First-principles data

Within DFT (PBE), rock-salt barium selenide is found to have a theoretical electronic band gap of 2.0 eV. In the lab, BaSe (Fm-3m) shows a band gap of 3.42 eV (NaCl structure, 2 K, indirect, X-Gamma).